Computed values

With LAK on r2SCAN geometries, we obtain for an O atom (neighbours Zn at 1.95 Å (which has 5 O), In at 2.10 Å (6 O), In at 2.10 Å (5 O); H at 2.25 Å; 2.25 Å from the defect) at an O vacancy holding one H (charge -1; as H on metal; the missing O was bonded to 3 In and 1 Zn; nearest metals Zn at 1.6 Å, In at 1.9 Å, In at 2.4 Å, In at 2.4 Å and Ga at 3.5 Å) in InGaZnO4 in the amorphous phase (remark: such values missed their lab check; a learned potential made the glass; metals trap two of the electrons, and in HSE06 such forms are almost never as stable as charge +1) a ¹⁷O quadrupole coupling constant (C_Q) of 3.84 MHz and an electric field gradient asymmetry parameter of 0.43.